Calculated properties

Formula	Space group	Case	Functional	Remark	Surface energy σ [J/m^2]
Ti4In3 (0001) surface	No. 176	11.8 Å thick film	PET-OMat-S (machine-learned potential)	-	1.1
TiNb3C2As2 (11-20) surface	No. 156	4.9 Å thick film	HSE06	doubtful: it includes the strain energy of another functional's geometry	2.4
HfV3C4 (11-20) surface	No. 166	6.0 Å thick film	PBEsol	-	3.3
CaRuCoSi2 (100) surface	No. 119	8.0 Å thick film	PET-OMat-S (machine-learned potential)	-	1.8
Sr2RuGa3	P63/mmc	(10-10) surface, 14.9 Å film	PBEsol	-	0.8
MgHgSe2	Cm	(010) surface, 4.3 Å film	PET-MAD-S 1.6 (machine-learned potential)	-	0.3
KIrF6 (11-20) surface	No. 166	3.8 Å thick film	SevenNet-0 (machine-learned potential)	-	0.1
NiAu (001) surface	No. 129	13.9 Å thick film	PBEsol	-	1.2
Ag2ClBr	Fmm2	(010) surface, 11.8 Å film	HSE06	-	0.1
MnFeB3 (001) surface	No. 63	10.3 Å thick film	MACE-MPA-0 (machine-learned potential)	-	2.5
HfSnS3Se	Imm2	(110) surface, 15.6 Å film	HSE06	-	0.3
SrBeAsH (11-20) surface	No. 156	5.9 Å thick film	SevenNet-0 (machine-learned potential)	-	0.6
CrCu8 (001) surface	No. 139	7.3 Å thick film	HSEsol	doubtful: it includes the strain energy of another functional's geometry	1.6
HfTa5W6 (001) surface	No. 71	6.8 Å thick film	HSE06	doubtful: it includes the strain energy of another functional's geometry	3.3
chalcopyrite CuGaTe2 (110) surface	-	4.2 Å thick film	PBEsol	-	0.4
Zr2Ti2C3 (001) surface	No. 12	5.3 Å thick film	r2SCAN	-	2.2
NiSnSb2	P3m1	(11-20) surface, 4.1 Å film	PBEsol	-	0.4
Ba4LaO5	I4	(100) surface, 12.8 Å film	HSEsol	doubtful: it includes the strain energy of another functional's geometry	0.6
perovskite EuCrO3 (001) surface	-	8.0 Å thick film	r2SCAN	not the ground state; doubtful: a label or description may not fit the structure that was computed	1.4
Mg5CdS6 (010) surface	No. 12	5.5 Å thick film	LDA	doubtful: it includes the strain energy of another functional's geometry	1.2
Mg2C3 (010) surface	No. 12	7.0 Å thick film	HSE03	doubtful: it includes the strain energy of another functional's geometry	0.7
V2In	I4/mmm	(100) surface, 6.3 Å film	r2SCAN	-	2.2
Be2HgZnS4 (010) surface	No. 8	9.2 Å thick film	PBEsol	-	0.3
Mg3Y3AuCu2 (10-10) surface	No. 189	19.2 Å thick film	r2SCAN	-	1.3